Computed values

The etch step (*O)2Si(OH)2 + HI(g) → (*O)2SiI(OH) + H2O(g) (HI replacing OH) on α-quartz SiO2(0001) with 9.7 geminal silanols per nm² (1.44 nm² cell) was studied in HSE06-D3(BJ)//r2SCAN+rVV10 (remark: r2SCAN+rVV10 missed its lab check on barriers; a higher saddle may lie on the way; the saddle covers only a later part of the step), where its intrinsic activation energy (relative to the adsorbed reactant) equals 1.14 eV, its E_TS − E_separated reactants equals 0.85 eV and its effective activation energy E_a,eff (largest uphill climb from any state to a later one, desorption included) equals 1.14 eV.

Within r2SCAN meta-GGA, an In atom (bonded to 5 O; 2.89 Å from the defect) at interstitial H (charge -1; as H on metal; nearest metals Zn at 1.7 Å, In at 2.1 Å, Zn at 2.9 Å, In at 2.9 Å and Ga at 3.3 Å) in underdense amorphous InGaZnO4 of density 4.75 g/cm³ (remark: not checked against measurements; a learned potential made the glass; usually not the lowest form at this charge; without the cell's charged background, about 0.2 eV higher per unit of positive charge; with the core hole its sign may differ) is found to have a ΔE_B(In 1s, initial state) with respect to the pristine-film In average of 0.04 eV and an initial-state contribution to the In 1s binding energy shift, referenced to the same atom with no defect present of 0.01 eV.

Within r2SCAN meta-GGA, a free-standing 1.1 nm thick (100) film of Mo (Im-3m) (7 atomic layers, with 10.1 N atoms/nm² adsorbed in an ordered layer on the top face) (remark: magnetic here, unlike the bulk, perhaps spuriously; another spin state competes) is found to have an electronic density of states D(E_F) per atom of the conducting material of 0.863 states/(eV atom).